Simulation summary

monoclinic NiMo6Te6 in C2/m was studied in r²SCAN+rVV10, where its energy barrier for interlayer sliding equals 0.00 meV/Å^2 and its interlayer sliding barrier (at the harder gap if there are two) equals 0.00 meV/Å^2.